L12 Ni3Sn (Pm-3m), (110) surface, ending in half a plane of NiSn over 2 Ni
functional: r2SCAN meta-GGA
isotropic surface stress f (tensile positive): 1.6 N/m